Calculations on TiPtTe4 (P-3m1) with rev-vdW-DF2 yield a near-Fermi-level density of states (DOS, window half-width ≈ 0.4 eV) of 0.517 states/eV per atom.